Calculated properties

Compound & Symmetry & System & Functional & Result \\
\hline
IrCo$_3$Ru & R3m & - & mBEEF & electronic DOS in a window of about ±0.2 eV centered on the Fermi energy 0.964 states/eV per atom; spin polarization P close to the Fermi level -19.28 %; maximum atom-resolved spin moment 1.977 μ_B \\
YCrFeCoC & Pmmm & - & DFT-PBEsol & electronic DOS in a window of about ±0.2 eV centered on the Fermi energy 0.956 states/eV per atom; spin polarization P close to the Fermi level -7.85 %; maximum atom-resolved spin moment 1.290 μ_B \\
HfWSiGe & P2$_1$/m & - & DFT-PBEsol & electronic DOS in a window of about ±0.2 eV centered on the Fermi energy 0.428 states/eV per atom \\
Ca$_2$YSe$_3$ & P$\bar{3}$m1 & same cell size and shape as Ca$_2$YS$_3$ & r²SCAN+D3(BJ)-ATM & electronic DOS in a window of about ±0.2 eV centered on the Fermi energy 0.200 states/eV per atom \\
W$_5$Al$_2$C$_3$ & R$\bar{3}$m & under 15 GPa pressure & OFR2 & electronic DOS in a window of about ±0.2 eV centered on the Fermi energy 0.631 states/eV per atom \\
IrNi5 & P-62m & +1.5% biaxial strain in the (0001) plane, other dimensions held & DFT (LDA) & electronic DOS in a window of about ±0.2 eV centered on the Fermi energy 1.707 states/eV per atom; spin polarization P close to the Fermi level -47.31 %; maximum atom-resolved spin moment 0.681 μ_B; magnetocrystalline anisotropy energy (positive for an easy axis) 0.440 meV atom⁻¹; MAE per unit volume (positive for easy-axis anisotropy) 6.343 MJ/m³; orbital part of the moment on the most strongly magnetic element 0.010 μ_B \\
WMoIr2Co4 & Amm2 & (001) biaxial strain, ε = +1% & MGGAC & electronic DOS in a window of about ±0.2 eV centered on the Fermi energy 0.496 states/eV per atom; spin polarization P close to the Fermi level 30.06 %; maximum atom-resolved spin moment 1.380 μ_B \\
FeRh$_4$Si$_2$ & R$\bar{3}$m & - & DFT-PBEsol & electronic DOS in a window of about ±0.2 eV centered on the Fermi energy 0.387 states/eV per atom; spin polarization P close to the Fermi level -6.70 %; maximum atom-resolved spin moment 3.032 μ_B; magnetocrystalline anisotropy energy (positive for an easy axis) 0.008 meV atom⁻¹; MAE per unit volume (positive for easy-axis anisotropy) 0.092 MJ/m³; orbital part of the moment on the most strongly magnetic element 0.068 μ_B \\
Zr$_3$TaC$_2$N$_2$ & R$\bar{3}$m & - & SCAN & electronic DOS in a window of about ±0.2 eV centered on the Fermi energy 0.289 states/eV per atom \\
As2S2Te & I4/mmm & on the lattice of Sb2S2Te & r²SCAN-L & electronic DOS in a window of about ±0.2 eV centered on the Fermi energy 0.461 states/eV per atom \\
HfMnSb & P4/nmm & same cell size and shape as TiMnSb & DFT-PBEsol & electronic DOS in a window of about ±0.2 eV centered on the Fermi energy 0.646 states/eV per atom \\
Cs$_2$CaCu$_2$S$_4$ & C2/m & - & DFT-r2SCAN & electronic DOS in a window of about ±0.2 eV centered on the Fermi energy 0.742 states/eV per atom; Voigt–Reuss–Hill shear modulus 17.70 GPa; polycrystalline Young's modulus (Hill) 44.62 GPa; Poisson's ratio (Voigt–Reuss–Hill average) 0.260; isotropic aggregate V$_P$ 3.684 km/s; transverse elastic wave velocity in the polycrystal 2.097 km/s \\
MnFe2Zn3 & Cmmm & - & DFT-r2SCAN & electronic DOS in a window of about ±0.2 eV centered on the Fermi energy 0.479 states/eV per atom; spin polarization P close to the Fermi level -49.93 %; maximum atom-resolved spin moment 3.318 μ_B \\
NbPt$_2$Al & Fm$\bar{3}$m & - & DFT (LDA) & electronic DOS in a window of about ±0.2 eV centered on the Fermi energy 0.783 states/eV per atom; average Fermi velocity 4.474 10⁵ m/s \\
Ta$_6$GeSb & Pm$\bar{3}$ & - & DFT (LDA) & electronic DOS in a window of about ±0.2 eV centered on the Fermi energy 0.906 states/eV per atom \\
V$_2$CO & P6$_3$/mmc & shear strain of +1.2% between the [0001] and [1$\bar{1}$00] directions & DFT-PBEsol & electronic DOS in a window of about ±0.2 eV centered on the Fermi energy 0.616 states/eV per atom; E$_{strained}$ − E$_{unstrained}$ 0.399 meV atom⁻¹; shear stress 1.164 GPa \\